FeTi2Ga2 in P4/mbm, -1.5% biaxial strain in the (001) plane by PBEsol+DMFT => largest lasting moment of a d shell in the paramagnet 0.882 μB, largest instantaneous moment of a d shell 1.983 μB, mass enhancement of the quasiparticles 1.875
downeyite (selenium dioxide) by r2SCAN+D3(BJ) => onset of strong absorption (10 per μm) 4.398 eV, reflectance at 589 nm 13.25 %, refractive index at 589 nm 2.145, extinction coefficient at 589 nm 0.000, refractive index at 193 nm 1.907, extinction coefficient at 193 nm 1.246 [experiment: refractive index 1.76 (at 589 nm)]
Cd2SnS2Te in P3m1 by r2SCAN meta-GGA => density 6.122 g/cm³, mean distance to the nearest neighbour 2.823 Å, lattice constant a 4.092 Å, lattice constant c 10.01 Å, mean distance from the Cd site to its 6 nearest neighbours 2.846 Å
2H-molybdenum ditelluride in P63/mmc, no. 194, (11-20) plane strained biaxially by +0.75% by DFT-LDA => hole mass (harmonic mean over directions) 1.554 m_e, energy relative to the unstrained cell 0.788 meV/atom, mean in-plane stress, positive in tension 0.724 GPa
Ni2Pt3Fe in P-1, no. 2, P-1 site ordering by r2SCAN+rVV10 (remark: doubtful: it includes the strain energy of another functional's geometry) => energy of formation -0.17 eV per atom
ScTi3Co8 in R3m by MACE-MPA-0 (machine-learned potential) => elastic constant C44 54.27 GPa, Poisson's ratio (Hill average) 0.345, longitudinal speed of sound in a polycrystal 5.974 km/s, transverse speed of sound in a polycrystal 2.907 km/s, elastic Debye temperature 415.3 K
FeMoTa2 in Fm-3m, no. 225 by rSCAN => volume 15.3 Å³ per atom
SnNi5 in Cmmm, no. 65 by DFT (PBEsol) => energy of formation -0.12 eV per atom
SnIrHfLi in F-43m, no. 216 by DFT (PBEsol) => static permittivity 25.9
Y4GeBiSe2 in Imma, no. 74, Imma ordered phase, 46% dissimilar pairs by r2SCAN meta-GGA => volume 26.4 Å³ per atom
PbInHg in C2/m, no. 12 by WC => volume 27.0 Å³ per atom
Al5PdY in P4/mmm, no. 123, +1% strain along the [100] axis, no transverse cell relaxation by HISS+SOC => computed band gap 0.00 eV
Zn4HgMg3Se8 in P3m1, no. 156, (0001) plane strained biaxially by -3% by DFT (PBEsol) => volume 23.7 Å³ per atom
wurtzite cadmium oxide in P63mc, no. 186, +2% strain along the [11-20] axis, no transverse cell relaxation by DFT-LDA => computed band gap 0.00 eV [experiment: unstrained CdO (Fm-3m): optical gap 2.5 eV (direct)]
In5GaAlSb7 in R3m by MS-B86bl => density of states within about 0.4 eV of the Fermi level 0.544 states/eV per atom
ZnSnHg3Te5 in R3m, no. 160 by HSE06 hybrid DFT => computed band gap 0.00 eV
SnPb7Se4Te4 in Pm, -2.4% biaxial strain in the (010) plane by HSE06 hybrid DFT => computed band gap 0.36 eV
Ni6TaGe in P4/mmm, no. 123 by PET-OMat-S (machine-learned potential) => energy of formation -0.31 eV per atom
Mn4TaTi3 in Fmmm, no. 69 by r2SCAN+rVV10 => energy of formation -0.13 eV per atom
Fe3MoB4 in Pm, no. 6 by r2SCAN meta-GGA => density of states within about 0.2 eV of the Fermi level 0.432 states/eV per atom, spin polarisation near the Fermi level -29.62 %, largest spin moment on one atom 2.485 μB
Cu3AsSe4 in P-43m, no. 215 by r2SCAN meta-GGA => volume 21.5 Å³ per atom
ordered Nb0.5Ta0.5Ir3 in P-6m2, no. 187 by PET-OMAD-S (machine-learned potential) (remark: without LO-TO splitting) => top optical phonon 217 cm⁻¹
BiTi2FeO6 in I4mm, no. 107 by PET-OMat-S (machine-learned potential) (remark: without LO-TO splitting) => top optical phonon 937 cm⁻¹
CuAgRb2Te2 in P-6m2, no. 187 by SevenNet-0 (machine-learned potential) => elastic constant C44 7.33 GPa, Poisson's ratio (Hill average) 0.288, longitudinal speed of sound in a polycrystal 2.760 km/s, transverse speed of sound in a polycrystal 1.506 km/s, elastic Debye temperature 154.5 K